{"compound": "Fe3Al2Si", "space_group": "P-3m1", "system": "+2% biaxial strain in the (0001) plane", "method": "WC", "magnetic moment [μB per atom]": 0.12}
{"compound": "FeZn3O4", "space_group": "Amm2", "system": "spins parallel", "method": "PBEsol", "magnetic moment [μB per atom]": 0.52}